Relaxed structures from a DFT study of Au on B's site at the As core of the 30° Shockley partial in BAs (F-43m)

They can include metastable forms and reference structures, such as a clean host or a free molecule. Learned potentials proposed many of the starting structures, and made any amorphous part.

The defect in the dipole's cell (As288AuB287, charge -1, net moment 1 μB), relaxed in r2SCAN:
576
Lattice="18.0959 -16.6167 0.8433 17.1672 16.6167 -0.6945 0 0 13.5337" pbc="T T T"
As 10.551 7.952 -0.279
B 12.527 8.637 -0.176
B 24.256 8.633 -0.199
As 12.545 10.721 -0.15
B 14.551 3.088 -0.08
As 14.517 5.168 -0.128
As 20.397 5.176 -0.094
B 16.476 5.858 -0.098
B 22.335 5.874 -0.134
As 16.46 7.932 -0.107
As 22.316 7.933 -0.14
B 18.415 8.619 -0.097
As 18.419 10.691 -0.069
B 14.522 11.398 -0.083
B 20.369 11.376 -0.081
As 18.508 2.411 -0.028
B 20.443 3.109 -0.05
As 20.388 13.447 -0.018
As 14.569 13.473 -0.012
B 16.542 14.166 0.018
B 12.792 0.296 0.081
B 22.658 -2.404 0.218
B 10.976 -2.565 0.32
As 10.954 -0.546 0.273
B 9.049 -5.312 0.426
As 9.05 -3.295 0.446
As 26.688 -3.014 0.418
As 7.086 -5.944 0.516
B 26.683 -5.126 0.465
B 5.154 -2.479 0.642
B 28.708 -2.372 0.774
As 5.133 -0.371 0.82
B 3.275 0.356 0.876
As 34.764 -0.356 0.984
B 32.851 0.351 1.025
As 3.529 2.437 1.019
B 5.539 3.116 1.085
As 28.854 -0.294 1.159
As 5.588 5.196 1.156
B 29.114 3.185 1.3
As 29.14 5.232 1.329
B 7.57 5.877 1.309
As 9.638 2.33 1.44
B 25.252 5.91 1.45
B 9.564 8.665 1.379
As 27.181 2.524 1.49
B 11.592 3.073 1.533
As 11.555 5.158 1.472
As 23.321 5.193 1.544
B 13.521 5.858 1.544
As 13.512 7.939 1.532
As 25.24 7.956 1.461
As 15.568 2.404 1.643
As 21.435 2.422 1.642
B 17.514 3.101 1.648
B 23.36 3.128 1.583
As 17.467 5.171 1.603
B 19.414 5.862 1.598
As 19.393 7.929 1.59
B 15.478 8.626 1.58
B 21.34 8.616 1.565
As 15.49 10.702 1.61
As 21.337 10.677 1.59
B 17.452 11.39 1.634
B 21.537 0.351 1.723
As 17.489 13.464 1.701
B 19.442 14.16 1.7
As 13.771 -0.371 1.795
As 19.607 -0.349 1.753
As 25.4 -0.291 1.75
B 9.89 0.264 1.83
B 15.696 0.333 1.766
As 15.789 -14.175 1.859
B 17.746 -13.476 1.851
As 17.798 -11.404 1.909
B 19.76 -10.713 1.924
As 19.78 -8.638 1.947
B 15.87 -7.949 1.947
As 15.857 -5.882 1.934
B 17.802 -5.187 1.92
As 17.76 -3.116 1.868
B 13.849 -2.449 1.889
B 19.702 -2.42 1.864
As 8.05 -0.59 1.856
B 13.916 -10.703 1.962
As 13.924 -8.643 1.981
B 21.744 -7.947 1.987
As 21.74 -5.869 1.968
B 11.965 -5.254 2.018
B 23.701 -5.167 2.029
As 11.939 -3.209 1.986
As 23.669 -3.088 1.96
B 25.621 -2.354 2.018
As 25.688 -8.647 2.132
B 10.025 -7.989 2.09
As 10.021 -5.945 2.105
B 8.065 -2.599 2.143
As 27.677 -5.851 2.201
B 6.112 -5.262 2.233
B 27.168 0.572 2.175
As 6.119 -3.211 2.28
B 29.664 -5.191 2.373
As 29.705 -3.112 2.451
B 31.708 -2.44 2.531
As 2.342 -0.361 2.541
B 6.294 0.311 2.464
B 0.436 0.349 2.575
As 31.9 -0.355 2.703
B 30.025 0.349 2.781
As 6.542 2.383 2.769
As 30.079 2.452 2.932
B 8.576 3.016 3.047
As 8.573 5.135 3.031
B 28.17 5.918 3.044
B 26.208 3.287 3.142
As 26.208 5.29 3.138
B 10.55 5.85 3.129
As 10.551 7.95 3.104
B 22.343 5.873 3.248
As 22.321 7.934 3.243
B 12.525 8.636 3.208
B 24.266 8.624 3.183
As 12.541 10.722 3.236
As 12.615 2.391 3.277
As 24.327 2.459 3.278
B 14.57 3.096 3.31
B 20.451 3.108 3.331
As 14.521 5.17 3.256
As 20.403 5.176 3.288
B 16.479 5.862 3.285
As 16.462 7.934 3.276
B 18.418 8.623 3.286
As 18.426 10.695 3.313
B 14.517 11.398 3.305
B 20.38 11.384 3.3
B 18.627 0.342 3.439
B 24.365 0.371 3.388
As 18.516 2.412 3.352
As 14.56 13.474 3.38
As 20.411 13.457 3.359
B 16.532 14.166 3.41
As 18.692 -14.177 3.535
B 16.774 -2.427 3.549
As 16.699 -0.354 3.458
As 22.482 -0.334 3.452
B 12.746 0.321 3.463
B 14.847 -13.468 3.579
B 20.668 -13.474 3.559
As 14.882 -11.401 3.633
As 20.728 -11.402 3.62
B 16.831 -10.71 3.612
As 16.846 -8.64 3.633
B 18.799 -7.948 3.635
As 18.789 -5.877 3.62
B 14.879 -5.2 3.629
B 20.742 -5.183 3.64
As 14.841 -3.13 3.579
As 20.7 -3.112 3.582
B 22.644 -2.402 3.604
As 10.812 -0.409 3.55
B 22.705 -10.719 3.677
As 22.731 -8.635 3.696
B 12.954 -7.97 3.693
As 12.946 -5.918 3.687
B 10.933 -2.481 3.654
As 11.008 -8.657 3.757
B 24.703 -7.94 3.788
As 24.711 -5.846 3.755
B 9.034 -5.255 3.815
B 26.688 -5.133 3.845
As 9.019 -3.196 3.829
As 26.702 -3.028 3.795
As 7.09 -5.937 3.9
B 5.197 -2.478 4.016
B 27.228 0.566 3.999
B 28.735 -2.39 4.136
As 5.313 -0.388 4.145
B 3.391 0.342 4.211
As 34.732 -0.356 4.401
As 28.984 -0.318 4.42
B 32.816 0.351 4.445
As 3.552 2.43 4.39
B 5.554 3.108 4.457
As 5.596 5.19 4.53
As 27.213 2.514 4.721
B 29.133 3.192 4.651
As 29.147 5.235 4.703
B 7.582 5.856 4.678
B 9.564 8.666 4.761
As 9.621 2.351 4.851
B 11.595 3.08 4.92
As 11.557 5.164 4.858
As 23.32 5.197 4.936
B 13.526 5.861 4.928
B 25.251 5.916 4.862
As 13.515 7.941 4.914
As 25.241 7.962 4.865
B 21.342 8.62 4.947
As 25.525 -0.277 5.01
As 15.583 2.411 5.024
As 21.433 2.423 5.034
B 17.525 3.104 5.03
B 23.356 3.132 4.974
As 17.472 5.174 4.985
B 19.418 5.865 4.979
As 19.396 7.932 4.972
B 15.482 8.627 4.963
As 15.496 10.702 4.992
As 21.34 10.682 4.974
B 17.459 11.391 5.015
As 13.781 -0.364 5.145
B 15.704 0.339 5.124
B 21.525 0.351 5.131
As 17.501 13.465 5.079
B 19.461 14.162 5.075
B 17.74 -13.474 5.242
As 19.607 -0.348 5.153
B 9.804 0.293 5.213
As 15.78 -14.175 5.253
As 17.794 -11.402 5.296
B 13.922 -10.706 5.344
B 19.756 -10.708 5.311
As 19.779 -8.634 5.332
B 15.872 -7.951 5.331
As 15.861 -5.884 5.318
B 17.805 -5.188 5.304
As 11.929 -3.157 5.331
As 17.763 -3.118 5.252
As 23.681 -3.073 5.337
B 13.853 -2.439 5.26
B 19.703 -2.42 5.251
As 13.93 -8.651 5.366
B 21.743 -7.941 5.37
As 21.742 -5.862 5.351
B 11.958 -5.225 5.376
B 23.705 -5.154 5.407
B 25.646 -2.34 5.381
As 25.693 -8.655 5.506
B 10.028 -7.986 5.465
As 10.024 -5.941 5.47
As 27.674 -5.849 5.586
B 6.115 -5.258 5.619
B 8.048 -2.563 5.574
As 6.119 -3.207 5.674
B 29.657 -5.186 5.762
As 29.691 -3.101 5.847
B 31.687 -2.433 5.923
As 8.047 -0.556 5.924
As 2.406 -0.36 5.89
B 0.489 0.349 5.933
B 6.236 0.333 5.878
As 31.798 -0.342 6.12
B 29.851 0.384 6.204
As 6.528 2.4 6.162
As 30.03 2.464 6.323
B 8.573 3.041 6.448
As 8.57 5.152 6.417
B 28.176 5.908 6.426
B 26.269 3.118 6.514
As 26.243 5.201 6.515
B 10.553 5.859 6.513
As 10.553 7.956 6.485
As 14.531 5.18 6.64
B 22.339 5.879 6.632
As 22.321 7.94 6.627
B 12.529 8.639 6.589
B 24.261 8.642 6.566
As 12.546 10.722 6.615
B 24.515 0.384 6.738
As 12.637 2.406 6.655
As 18.516 2.415 6.737
As 24.349 2.443 6.654
B 14.586 3.107 6.691
B 20.448 3.113 6.716
As 20.401 5.181 6.673
B 16.486 5.867 6.668
As 16.467 7.939 6.66
B 18.422 8.626 6.669
As 18.428 10.698 6.697
B 14.523 11.399 6.683
B 20.38 11.386 6.684
As 20.407 13.458 6.744
As 16.699 -0.353 6.828
As 22.563 -0.333 6.816
B 12.821 0.334 6.814
B 18.617 0.342 6.817
As 14.57 13.474 6.755
B 16.544 14.167 6.785
As 18.708 -14.176 6.911
B 20.681 -13.477 6.933
B 16.773 -2.426 6.928
As 10.919 -0.38 6.851
B 14.823 -13.474 6.969
As 14.873 -11.405 7.02
As 20.734 -11.403 6.997
B 16.826 -10.711 6.998
As 16.845 -8.64 7.019
B 18.799 -7.946 7.02
As 18.791 -5.874 7.005
B 14.876 -5.198 7.007
B 20.746 -5.18 7.023
As 14.839 -3.129 6.956
As 20.707 -3.106 6.964
B 10.953 -2.474 7.021
B 22.658 -2.402 6.985
B 22.708 -10.719 7.054
As 11.002 -8.654 7.14
As 22.732 -8.634 7.074
B 12.95 -7.967 7.065
As 12.939 -5.909 7.054
As 24.707 -5.839 7.132
B 24.702 -7.93 7.158
B 9.058 -5.295 7.188
B 26.682 -5.122 7.229
As 9.06 -3.272 7.193
As 26.687 -3.012 7.184
As 7.095 -5.931 7.282
B 5.183 -2.468 7.401
B 28.707 -2.371 7.541
As 5.244 -0.366 7.546
B 3.35 0.353 7.616
As 34.767 -0.355 7.751
B 32.852 0.352 7.793
As 3.544 2.439 7.778
B 5.547 3.12 7.848
As 28.851 -0.293 7.927
As 5.591 5.204 7.913
B 7.567 5.909 8.041
B 29.113 3.185 8.068
As 29.14 5.233 8.097
B 9.565 8.676 8.139
As 9.654 2.39 8.221
As 11.569 5.183 8.239
B 25.253 5.915 8.217
As 25.242 7.964 8.228
As 27.18 2.524 8.258
B 11.617 3.105 8.296
As 23.323 5.197 8.311
B 13.534 5.873 8.31
As 13.519 7.95 8.298
B 15.485 8.633 8.346
B 21.346 8.626 8.331
As 15.587 2.415 8.409
As 21.437 2.423 8.41
B 17.527 3.109 8.415
B 23.361 3.13 8.35
As 17.475 5.178 8.37
B 19.421 5.869 8.364
As 19.4 7.936 8.357
As 15.496 10.708 8.376
As 21.347 10.689 8.356
B 17.458 11.395 8.399
As 13.831 -0.359 8.513
As 19.608 -0.348 8.52
As 25.399 -0.291 8.519
B 9.96 0.328 8.494
B 15.734 0.342 8.497
B 21.538 0.352 8.491
As 17.498 13.468 8.464
B 19.456 14.163 8.461
As 15.79 -14.175 8.627
B 17.747 -13.474 8.618
As 17.761 -3.115 8.634
B 13.862 -2.438 8.64
B 19.703 -2.419 8.631
As 8.135 -0.54 8.578
As 17.798 -11.403 8.677
B 13.916 -10.702 8.73
B 19.76 -10.711 8.692
As 13.924 -8.642 8.748
As 19.781 -8.637 8.715
B 15.87 -7.948 8.714
As 15.858 -5.881 8.7
As 21.739 -5.868 8.735
B 11.964 -5.233 8.749
B 17.803 -5.186 8.686
As 11.94 -3.173 8.702
As 23.668 -3.087 8.727
B 21.744 -7.946 8.753
B 23.701 -5.166 8.794
B 25.621 -2.354 8.785
As 25.686 -8.627 8.875
B 10.026 -7.975 8.857
As 10.022 -5.923 8.87
B 8.084 -2.548 8.882
B 27.167 0.572 8.943
As 27.678 -5.844 8.965
B 6.125 -5.245 8.999
As 6.141 -3.19 9.044
B 29.665 -5.187 9.139
As 29.706 -3.109 9.217
B 6.372 0.332 9.223
B 31.709 -2.439 9.297
As 2.381 -0.359 9.287
B 0.462 0.349 9.328
As 31.9 -0.354 9.469
B 30.025 0.35 9.547
As 6.554 2.414 9.529
As 30.08 2.453 9.699
B 8.551 3.161 9.76
As 8.558 5.221 9.753
B 28.169 5.924 9.81
B 26.208 3.289 9.909
As 26.208 5.292 9.905
B 10.554 5.881 9.887
As 10.556 7.97 9.867
B 24.27 8.634 9.949
As 12.631 2.411 10.035
As 24.326 2.46 10.046
As 14.53 5.184 10.024
B 22.345 5.877 10.015
As 16.467 7.941 10.043
As 22.324 7.94 10.01
B 12.531 8.648 9.975
As 12.545 10.73 10.002
As 11.029 -0.415 10.079
As 18.517 2.414 10.122
B 14.58 3.111 10.076
B 20.452 3.109 10.099
As 20.404 5.178 10.056
B 16.485 5.869 10.051
B 18.422 8.627 10.052
As 18.428 10.699 10.079
B 14.522 11.403 10.071
B 20.382 11.386 10.066
As 14.564 13.477 10.145
As 20.416 13.46 10.124
As 16.692 -0.353 10.222
As 22.479 -0.334 10.222
B 12.869 0.34 10.164
B 18.622 0.343 10.206
B 24.363 0.371 10.157
B 16.538 14.168 10.173
As 18.7 -14.176 10.297
B 14.847 -13.466 10.346
B 20.675 -13.477 10.321
As 14.838 -3.126 10.341
B 16.772 -2.425 10.313
As 14.882 -11.399 10.4
As 20.732 -11.403 10.383
B 16.831 -10.708 10.379
B 22.708 -10.718 10.44
As 16.845 -8.638 10.401
B 18.799 -7.947 10.402
As 12.939 -5.897 10.44
As 18.788 -5.875 10.388
B 14.877 -5.194 10.391
B 20.741 -5.183 10.408
As 20.698 -3.111 10.35
B 10.971 -2.465 10.382
B 22.644 -2.403 10.373
As 11.007 -8.649 10.521
As 22.732 -8.635 10.461
B 12.95 -7.956 10.451
B 24.704 -7.939 10.548
As 24.712 -5.846 10.52
B 9.036 -5.209 10.581
B 26.689 -5.132 10.611
As 9.027 -3.124 10.602
As 26.703 -3.027 10.562
As 7.096 -5.923 10.667
B 5.205 -2.478 10.783
B 27.228 0.567 10.767
B 28.736 -2.389 10.903
As 5.334 -0.388 10.909
B 3.405 0.341 10.967
As 34.744 -0.355 11.157
As 28.984 -0.317 11.186
B 32.823 0.351 11.204
As 3.555 2.43 11.152
B 5.552 3.11 11.223
As 5.596 5.193 11.296
B 29.133 3.194 11.417
B 7.577 5.873 11.441
As 27.213 2.515 11.487
As 9.54 2.608 11.484
As 29.146 5.237 11.469
B 9.565 8.669 11.529
As 11.568 5.192 11.619
B 25.251 5.918 11.628
As 25.241 7.965 11.63
B 11.571 3.116 11.655
B 23.355 3.132 11.741
As 23.32 5.197 11.703
B 13.533 5.88 11.694
B 19.414 5.861 11.747
As 19.392 7.927 11.74
As 13.521 7.952 11.681
B 15.485 8.633 11.73
B 21.336 8.612 11.715
As 21.329 10.669 11.741
As 25.525 -0.277 11.778
As 15.574 2.408 11.794
As 21.431 2.423 11.802
B 17.518 3.102 11.8
As 17.468 5.172 11.753
As 15.498 10.706 11.759
B 17.46 11.393 11.781
As 17.501 13.466 11.844
B 19.458 14.162 11.841
As 13.772 -0.369 11.92
As 19.595 -0.348 11.925
Au 9.691 0.25 11.884
B 15.694 0.335 11.899
B 21.517 0.351 11.9
As 15.783 -14.175 12.017
B 17.743 -13.474 12.006
As 17.757 -3.116 12.021
B 13.854 -2.44 12.027
B 19.699 -2.42 12.019
As 17.796 -11.403 12.062
B 13.92 -10.698 12.109
B 19.759 -10.71 12.076
As 13.926 -8.64 12.13
As 19.781 -8.635 12.099
B 15.87 -7.947 12.098
B 21.746 -7.943 12.138
As 15.856 -5.88 12.085
As 21.743 -5.864 12.119
B 11.957 -5.216 12.138
B 17.801 -5.186 12.071
As 11.929 -3.151 12.097
As 23.682 -3.077 12.105
B 25.646 -2.341 12.148
B 10.026 -7.977 12.228
As 10.021 -5.927 12.233
B 23.707 -5.16 12.177
As 25.691 -8.648 12.275
As 27.675 -5.847 12.354
B 6.099 -5.277 12.387
As 6.094 -3.236 12.449
B 8.005 -2.57 12.394
B 29.658 -5.184 12.529
As 29.693 -3.1 12.613
B 31.69 -2.433 12.689
As 2.399 -0.36 12.652
B 0.485 0.349 12.693
B 6.096 0.331 12.712
As 7.806 -0.613 12.941
As 31.803 -0.342 12.883
As 6.502 2.391 12.935
B 29.854 0.384 12.969
As 30.031 2.465 13.089
B 8.541 3.062 13.187
As 8.552 5.164 13.198
B 28.175 5.909 13.19
B 26.269 3.118 13.28
As 26.243 5.201 13.28
B 10.545 5.853 13.28
As 12.588 2.376 13.412
As 24.349 2.442 13.421
B 24.514 0.383 13.504
As 16.672 -0.355 13.613
As 22.562 -0.335 13.582
B 18.599 0.34 13.593
As 18.708 -14.177 13.676
B 14.824 -13.473 13.733
B 20.681 -13.479 13.699
As 14.831 -3.127 13.729
As 20.705 -3.107 13.731
B 16.765 -2.427 13.7
As 14.873 -11.402 13.784
As 20.736 -11.405 13.764
B 16.827 -10.711 13.763
B 22.711 -10.723 13.823
As 16.844 -8.64 13.784
As 22.733 -8.638 13.844
B 12.947 -7.96 13.835
B 18.799 -7.947 13.786
As 12.933 -5.9 13.828
As 18.79 -5.874 13.771
B 14.872 -5.196 13.777
B 20.745 -5.181 13.79
As 11.001 -8.652 13.903
B 24.705 -7.942 13.936
As 24.71 -5.846 13.905
